DFT results

MACE-MPA-0 (machine-learned potential) run on rhombohedral Cr₂ZnC(11-20) surface [R-3m], 8.4 Å film finished: surface energy = 2.3 J/m2
BLYP run on cubic CuTeSe(001) surface [P2₁3], 9.4 Å film finished: work function = 4.8 eV
PET-MAD-S 1.6 (machine-learned potential) run on cubic BaIrGe(001) surface [P2₁3], 10.1 Å film finished: surface energy = 1.0 J/m2
DFT-LDA run on monoclinic Cd₅HgSe₆ [Cm], I_Se (site 4 of 6), 1 in 18 (remark: doubtful: it includes the strain energy of another functional's geometry) finished: energy of substitution = 0.4 eV